Calculated properties

Fe2Co2Ni3 (space group Cmmm) by r2SCAN → density of states within about 0.2 eV of the Fermi level 0.499 states/eV per atom, spin polarisation near the Fermi level -41.57 %, largest spin moment on one atom 2.972 μB
HfTi3Bi2P2 (space group P3m1) by r2SCAN+rVV10 → density of states within about 0.2 eV of the Fermi level 0.339 states/eV per atom
TaNi6Cd (space group P4/mmm), -3% biaxial strain in the (001) plane, other dimensions held by HSE06 → density of states within about 0.2 eV of the Fermi level 0.269 states/eV per atom
Ti4CrMoCo2 (space group P4/mmm) by PBEsol → density of states within about 0.2 eV of the Fermi level 0.958 states/eV per atom, spin polarisation near the Fermi level -1.13 %, shear modulus (Hill average) 64.36 GPa, Young's modulus (Hill average) 173.0 GPa, elastic constant C11 280.9 GPa, elastic constant C12 155.0 GPa